{"compound": "NiGdP", "space_group": "P63/mmc, #194", "system": "Co substitutional on Ni (CoNi), 1 in 12", "method": "PBEsol", "density of states N(E) averaged over approximately EF ± 0.4 eV [states/eV per atom]": 0.524, "spin polarization around the Fermi energy [%]": 10.56, "total spin moment per cell [Bohr magnetons]": 85.62, "maximum atom-resolved spin moment [Bohr magnetons]": 7.018}
{"compound": "ScIrO4", "space_group": "P21/c", "system": "(001) surface, 7.0 Å film", "method": "HSE06", "electron affinity [eV]": 5.88}
{"compound": "gadolinium monosilicide", "system": "slab model of the (010) surface, about 8 Å thick, with Ti for the outermost Gd", "method": "HISS", "density of states N(E) averaged over approximately EF ± 0.2 eV [states/eV per atom]": 0.203, "spin polarization around the Fermi energy [%]": 61.11, "maximum atom-resolved spin moment [Bohr magnetons]": 7.248}
{"compound": "Zn3Cu2AuHf3", "space_group": "P31m, #157", "method": "r2SCAN+D3(BJ)", "density of states N(E) averaged over approximately EF ± 0.4 eV [states/eV per atom]": 0.533}
{"compound": "Cd2MgTe3", "space_group": "Cc, #9", "method": "HSE06", "calculated band gap [eV]": 2.09}
{"compound": "ZnMg4Se5 (100) surface", "space_group": "I-4m2, #119", "system": "6.2 Å film", "method": "r²SCAN", "E_vac − E_VBM [eV]": 6.01}
{"compound": "NiLaAs2 (100) surface", "space_group": "P4/nmm, #129", "system": "9.9 Å film", "method": "PBEsol+DMFT", "calculated band gap [eV]": 0.00}
{"compound": "Hg2SSe", "space_group": "I-42d, #122", "system": "As substitutional on Se (AsSe), 1 in 10", "method": "SOGGA", "substitution energy [eV]": 1.23}
{"compound": "B6P5Sb", "space_group": "Cm, #8", "system": "Ge substitutional on P (GeP) (site 4 of 5), 1 in 10", "method": "vdW-DF3-opt2", "remark": "doubtful: it includes the strain energy of another functional's geometry", "substitution energy [eV]": 1.78}
{"compound": "La2PdCu3Ge4", "space_group": "P-4m2", "system": "neutral Ge-on-Cu antisite (5-fold site), 30-atom cell", "method": "BEEF-vdW", "density of states N(E) averaged over approximately EF ± 0.4 eV [states/eV per atom]": 0.405}
{"compound": "In4Ga3As7", "space_group": "Cm", "system": "Al substituting for In (site 3 of 4), 1 in 12", "method": "r²SCAN", "substitution energy [eV]": -0.51}
{"compound": "MnFeAl2", "system": "(110) film, about 8 Å thick", "method": "BEEF-vdW", "workfunction [eV]": 4.76}
{"compound": "WMoSSe3", "space_group": "P21/m", "system": "sheet, 1 layer", "method": "HISS", "calculated min. direct gap [eV]": 2.195, "mh* (harmonic average over directions) [m_e]": 0.433}
{"compound": "wolframite-type magnesium molybdate (001) surface", "system": "4.9 Å film", "method": "TM", "E_vac − E_VBM [eV]": 7.69}
{"compound": "orthorhombic lanthanum yttriate", "system": "Ta substitutional on Y (TaY), 1 in 8", "method": "r²SCAN", "substitution energy [eV]": 4.37}
{"compound": "Pd5AuAl6", "space_group": "P2/m", "system": "In substituting for Pd (site 2 of 3), 1 in 20", "method": "r²SCAN", "unit-cell parameter a [Å]": 4.370, "b [Å]": 6.141, "lattice constant c [Å]": 6.892, "⟨d⟩ from the doped site to its 8 NNs [Å]": 2.814, "relative change in volume per atom [%]": 1.377}
{"compound": "NiNb2S4Se2", "system": "Sb substituting for S (next to 3 Nb) in a sheet, 1 in 12", "method": "r2SCAN+SOC", "remark": "doubtful: it includes the strain energy of another functional's geometry", "substitution energy [eV]": 1.98}
{"compound": "La8Ge5Sn", "space_group": "I-4", "method": "HSE06", "density of states N(E) averaged over approximately EF ± 0.4 eV [states/eV per atom]": 0.313}
{"compound": "Al8Ag8Ca3Sr", "space_group": "I4mm, #107", "method": "r²SCAN", "E_f [eV/atom]": -0.25}
{"compound": "MoV2Ti", "system": "slab model of the (110) surface, about 9 Å thick, with Ta for the outermost Ti", "method": "r²SCAN", "density of states N(E) averaged over approximately EF ± 0.2 eV [states/eV per atom]": 1.290}
{"compound": "chalcopyrite ZnSnAs2", "space_group": "I-42d", "system": "P substituting for As, 1 in 16", "method": "HSE06", "remark": "doubtful: it includes the strain energy of another functional's geometry", "substitution energy [eV]": 0.08}
{"compound": "Rh2PbSnBa2Ge4", "space_group": "Amm2, #38", "method": "WC", "density of states N(E) averaged over approximately EF ± 0.4 eV [states/eV per atom]": 0.423, "mixing energy relative to BaSnRhGe2 and BaPbRhGe2 in the I4mm structure [meV/atom]": -0.355}
{"compound": "GaAg2SrS4", "space_group": "I-42m, #121", "method": "PBEsol", "density of states N(E) averaged over approximately EF ± 0.2 eV [states/eV per atom]": 0.335}
{"compound": "TlHF2 (100) surface", "space_group": "I4/mcm, #140", "system": "14.6 Å film", "method": "vdW-DF3-opt2", "remark": "doubtful: it includes the strain energy of another functional's geometry", "E_surf [J m⁻²]": 0.23}